cubic Cd3Pb (Pm-3m) was studied in MACE-MPA-0 (machine-learned potential), where its ΔHf equals 0.1 eV per atom.

Within rev-vdW-DF2, tetragonal TaRuRhCu (P4mm) is found to have a ΔHf of -0.3 eV per atom.

Within PBEsol, Ti2VCN2 (P3m1) is found to have a ΔHf of -1.4 eV per atom.

Within r2SCAN, cubic LiCu2Ge (Fm-3m) (remark: doubtful: it includes the strain energy of another functional's geometry) is found to have a ΔHf of -0.2 eV per atom.

TiWRuIr (P4mm) was studied in LDA (remark: doubtful: it includes the strain energy of another functional's geometry), where its ΔHf equals -0.2 eV per atom.

trigonal Al2PSb (P3m1) was studied in PET-OMAD-S (machine-learned potential), where its ΔHf equals -0.3 eV per atom.

Ni3Sn-type Ti3In was studied in rev-vdW-DF2 (remark: doubtful: it includes the strain energy of another functional's geometry), where its ΔHf equals -0.1 eV per atom.

Within PBEsol, ScInN2 (P-4m2) is found to have a ΔHf of -0.9 eV per atom.

Within PET-OMAD-S (machine-learned potential), rhombohedral CdHgSeTe (R3m) is found to have a ΔHf of -0.3 eV per atom.

cubic ZrOs (Pm-3m) was studied in PBE, where its ΔHf equals -0.6 eV per atom.

Within PBEsol, TaIrRh2 (P4/mmm) is found to have a ΔHf of -0.6 eV per atom.

Within PBE, hexagonal vanadium monoselenide (VSe) (P63/mmc) (remark: not the ground state) is found to have a ΔHf of -0.5 eV per atom.